Calculated properties

crystal; space group; method; result
Ag2CuVTe4; P-42m; r²SCAN+rVV10; "G-modulus 11.6 GPa; elastic modulus 30.3 GPa; transverse contraction ratio 0.31; ρ 6.00 g/cm^3; modulus of hydrostatic compression 26.2 GPa; universal anisotropy 0.36"
AuFe₆Pd₅; Immm; r²SCAN + SOC; "Au orbital moment for magnetization along the b axis 0.047 Bohr magnetons; orbital moment of Au for c-axis magnetisation 0.054 Bohr magnetons"
O₃P₂; P2₁; r²SCAN + SOC; "spin splitting of the valence band 0.00 meV; spin-splitting energy ΔE (CB) 1 meV"
In₂MgPdPt₂Zr₃; Amm2; r2SCAN; "real permittivity ε′ at 633 nm -0.99; ε2 at 633 nm 28"
Al₄Ba₂Ga₃Mg; P4̄m2; r2SCAN; "plasma energy ħω_p 3.18 eV; vF,rms 6.42 ×10⁵ m/s; ρ0λ product 34.0 ×10⁻¹⁶ Ω m²; minimum plasma frequency 1.43 eV; maximum plasma frequency 3.76 eV; product of resistivity and electron mean free path along the most favourable axis 25.0 ×10⁻¹⁶ Ω m²"
MgMnSe2; R3m; r²SCAN+rVV10; ΔE to next VB (same spin) 0.17 eV
TaNb2Mo5; I4/mmm; r2SCAN; "plasma energy ħω_p 7.50 eV; vF,rms 8.35 ×10⁵ m/s; ρ0λ product 7.67 ×10⁻¹⁶ Ω m²; minimum plasma frequency 7.00 eV; maximum plasma frequency 7.74 eV; product of resistivity and electron mean free path along the most favourable axis 7.31 ×10⁻¹⁶ Ω m²"
AsC₂GaTa₄; P6̄m2; r2SCAN; "ħω_p (intraband, unscreened) 4.63 eV; minimum principal-axis bare plasma energy ħω_p,min 2.50 eV; lowest volume plasmon energy Ep 21.86 eV; solar absorptance αs (opaque) 44 %; visible light transmittance of a 10 nm film 25 %; width of the energy range where the principal components of Re ε differ in sign 0.10 eV"